Te2SeO9 (P-3m1), at 4 GPa by GGA-PBE → change in volume -3.047 %
Ba2InNbO6 (barium indium niobate) (No. 123), 6 GPa by GGA-PBE → change in volume -4.069 %
Mg3Cu2O4Cl2 (No. 139), 6 GPa by r²SCAN → change in volume -12.24 %
Mg2SiO4 (magnesium orthosilicate) (No. 139), 2.5 GPa by GGA-PBE → change in volume -1.330 %
CuPt-ordered InAlP2, 2 GPa by GGA-PBEsol → change in volume -2.466 %
InBN2 (No. 160), 10 GPa by GGA-PBEsol → change in volume -5.030 %
RbNaPb2Cl6 (No. 123), 3 GPa by LDA → change in volume -8.642 %
FeB3N4 (No. 187), 0.5 GPa by PBE+D3(BJ) → change in volume -1.580 %
TiNbO4 (No. 119), 2.5 GPa by GGA-PBEsol → change in volume -1.814 %
VMoN2 (P4/mmm), at 9 GPa by GGA-PBEsol → change in volume -2.512 %
HfZrO4 (HZO) (No. 7), 5 GPa by GGA-PBEsol → change in volume -3.045 %
Li2TaNbO6 (P4/m), at 10 GPa by GGA-PBE → change in volume -5.803 %
CrPCl (No. 187), 6 GPa by rev-vdW-DF2 → change in volume -12.93 %
PdTe2 (palladium ditelluride) (No. 164), 3 GPa by GGA-PBE → change in volume -4.706 %
RuWO5 (I4mm), at 1.5 GPa by GGA-PBEsol → change in volume -1.332 %
Zr3Al3C5 (No. 194), 6 GPa by r²SCAN → change in volume -2.723 %
LaPd2In (No. 194), 2 GPa by r²SCAN → change in volume -2.140 %
ScIn2GaO6 (No. 187), 2 GPa by GGA-PBE → change in volume -1.226 %
TaCr2 (No. 194), 5 GPa by GGA-PBEsol → change in volume -1.824 %
Sc2Y2AlN5 (R3m), at 5 GPa by GGA-PBEsol → change in volume -2.401 %
MgSnSTe (No. 123), 0.5 GPa by GGA-PBE → change in volume -0.990 %
Na4BaN2 (No. 141), 6 GPa by GGA-PBE → change in volume -13.17 %
MgZnO2 (No. 156), 10 GPa by GGA-PBEsol → change in volume -6.482 %
TaNbSeSTe2 (No. 156), 2 GPa by r²SCAN+D3(BJ) → change in volume -4.272 %